Calculations on WGa₃Al₃O₁₂ (R3) with revTPSS yield a hole eff. mass (directional harmonic avg.) of 2.174 m0.
Calculations on GaInSSe (R3m) with PBE+D3(BJ) yield a hole eff. mass (directional harmonic avg.) of 0.217 m0.
Calculations on PtHfS₂Se₂ (Pm) (+4.5% shear deformation between [010] and [100]) with DFT (PBEsol) yield a hole eff. mass (directional harmonic avg.) of 0.572 m0.
Calculations on MgZn2O3 (P3m1) (at 8 GPa) with DFT (r2SCAN) yield a hole eff. mass (directional harmonic avg.) of 0.758 m0.
Calculations on boron phosphide (P6̄m2) (+2% (0001) biaxial strain, out-of-plane dimension fixed) with rev-vdW-DF2 (remark: doubtful) yield a hole eff. mass (directional harmonic avg.) of 0.364 m0 and a strain-induced change in total energy of 19.26 meV atom⁻¹.
With DFT (r2SCAN), we obtain for ordered Mg₀.₅Zn₀.₅O (C2/m) (ε_biax = +1.5% in the (001) plane) a hole eff. mass (directional harmonic avg.) of 1.620 m0.
Calculations on ZrSi₅N₈ (R3̄m) with DFT (PBE) yield a hole eff. mass (directional harmonic avg.) of 0.634 m0.
Calculations on Ba₃Ga₃Si₂NbO₁₄ (P321) with DFT (PBE) yield a hole eff. mass (directional harmonic avg.) of 3.153 m0.
With r2SCAN+rVV10, we obtain for SnZrHfO₆ (P3m1) (external pressure of 5 GPa) a hole eff. mass (directional harmonic avg.) of 0.969 m0.
With DFT (r2SCAN), we obtain for Bi₄PbSrO₈ (Amm2) a hole eff. mass (directional harmonic avg.) of 1.021 m0.
Calculations on ordered MoS₁.₅Se₀.₅ (P3m1) (uniaxial ε_[11̄00] = +3.6%, ε_⊥ = 0) with PBE+D3(BJ) yield a hole eff. mass (directional harmonic avg.) of 0.716 m0, a strain-induced change in total energy of 14.20 meV atom⁻¹ and a uniaxial stress (+ tensile, − compressive) of 7.041 GPa.
Calculations on a 2D sheet of PtSSe with DFT (PBEsol) yield a hole eff. mass (directional harmonic avg.) of 0.836 m0.
With DFT (LDA), we obtain for Li2TaNbO6 (R3) a hole eff. mass (directional harmonic avg.) of 1.849 m0.
With RPBE, we obtain for ordered AlP₀.₅As₀.₅ (P3m1) (+1% [0001] uniaxial strain) a hole eff. mass (directional harmonic avg.) of 0.344 m0, a strain-induced change in total energy of 0.927 meV atom⁻¹ and a uniaxial stress (+ tensile, − compressive) of 1.321 GPa.
With PBE+D3(BJ), we obtain for GaAlB2N4 (Pmm2) (remark: doubtful) a hole eff. mass (directional harmonic avg.) of 0.928 m0.
With GLLB-SC, we obtain for ordered Sc₀.₂₅Al₀.₇₅N (Cm) (ε_biax = -1% in the (100) plane) a hole eff. mass (directional harmonic avg.) of 3.079 m0.